First-principles data

harmonic transition-state theory on RPBE//rev-vdW-DF2 run on dissociation of adsorbed HCOOH into adsorbed HCOO and H on Cl-precovered Mo(110) (8.9 Cl atoms per nm²), supercell area of 1.12 nm² (remark: the layer rearranges into a higher form than its reference, and a lower one may exist; any barrier to entering the layer is left out) finished: base-10 logarithm of the reaction probability per incident gas molecule at 300 °C, if not blocked by the layer = -16.4
harmonic transition-state theory on RPBE//rev-vdW-DF2 run on the reaction N2H4* → 2 NH2* on Ru(0001) precovered with 1.3 (Cp) per nm², 1.59 nm² cell (remark: any barrier to entering the layer is left out) finished: base-10 logarithm of the reaction probability per incident gas molecule at 300 °C, if not blocked by the layer = -3.2